AlCrF6 [#148], 600 K by r2SCAN+U -> lattice heat conductivity 7.5 W/mK, lattice thermal conductivity κ_pure of isotopically pure material 7.5 W/mK, lattice thermal conductivity κL for 100 nm grains 6.3 W/mK, phonon thermal diffusivity Dph 2.2 mm²/s, constant-volume volumetric heat capacity ρc_v 3.43 MJ/(m³ K), anharmonic phonon line width in % of frequency (heat-capacity-weighted average) 3.0
Lu4Zr3O12 [P1], at 600 K by DFT (r2SCAN) -> κL along a 2.0 W/mK, lattice thermal conductivity along the b axis 1.9 W/mK, c-axis phonon thermal conductivity kph 1.7 W/mK
HfTaVO6 [#102], 600 K by r2SCAN+U -> κL along a 4.6 W/mK, lattice thermal conductivity along the b axis 4.6 W/mK, c-axis phonon thermal conductivity kph 4.1 W/mK
ZnAuF5 [P-1], at 300 K by DFT (r2SCAN) -> κL along a 2.9 W/mK, lattice thermal conductivity along the b axis 2.6 W/mK, c-axis phonon thermal conductivity kph 2.8 W/mK
MnCr2Se4 [C2/m], at 300 K by DFT (r2SCAN) -> lattice heat conductivity 4.2 W/mK, lattice thermal conductivity κ_pure of isotopically pure material 4.3 W/mK, lattice thermal conductivity κL for 100 nm grains 3.2 W/mK, phonon thermal diffusivity Dph 2.2 mm²/s, constant-volume volumetric heat capacity ρc_v 1.90 MJ/(m³ K), anharmonic phonon line width in % of frequency (heat-capacity-weighted average) 1.4
Ga2TeSeS [#9], 300 K by r2SCAN+rVV10 -> κL along a 2.7 W/mK, lattice thermal conductivity along the b axis 2.0 W/mK, c-axis phonon thermal conductivity kph 3.4 W/mK
MgCdZn2Se4 [#121], 300 K by r2SCAN+rVV10 -> κL along a 7.2 W/mK, lattice thermal conductivity along the b axis 7.2 W/mK, c-axis phonon thermal conductivity kph 6.6 W/mK
Cs2NiP2S6 [#14], 300 K by r2SCAN+rVV10 -> κL along a 1.8 W/mK, lattice thermal conductivity along the b axis 0.69 W/mK, c-axis phonon thermal conductivity kph 1.0 W/mK
NaBa3BiO6 [#167], 300 K by DFT (r2SCAN) -> κL along a 3.1 W/mK, lattice thermal conductivity along the b axis 3.1 W/mK, c-axis phonon thermal conductivity kph 3.4 W/mK
double perovskite lanthanum nickel manganite [#14], 600 K by r2SCAN+U -> lattice heat conductivity 2.2 W/mK, lattice thermal conductivity κ_pure of isotopically pure material 2.2 W/mK, lattice thermal conductivity κL for 100 nm grains 1.9 W/mK, phonon thermal diffusivity Dph 0.66 mm²/s, constant-volume volumetric heat capacity ρc_v 3.33 MJ/(m³ K), anharmonic phonon line width in % of frequency (heat-capacity-weighted average) 5.3
Y3(BO3)S3 [P-1], at 300 K by DFT (r2SCAN) -> lattice heat conductivity 3.2 W/mK, lattice thermal conductivity κ_pure of isotopically pure material 3.2 W/mK, lattice thermal conductivity κL for 100 nm grains 2.3 W/mK, phonon thermal diffusivity Dph 1.6 mm²/s, constant-volume volumetric heat capacity ρc_v 1.98 MJ/(m³ K), anharmonic phonon line width in % of frequency (heat-capacity-weighted average) 2.1
bismuth nickelate (BiNiO3) [#2], 600 K by r2SCAN+U -> lattice heat conductivity 1.8 W/mK, lattice thermal conductivity κ_pure of isotopically pure material 1.8 W/mK, lattice thermal conductivity κL for 100 nm grains 1.5 W/mK, phonon thermal diffusivity Dph 0.54 mm²/s, constant-volume volumetric heat capacity ρc_v 3.32 MJ/(m³ K), anharmonic phonon line width in % of frequency (heat-capacity-weighted average) 6.2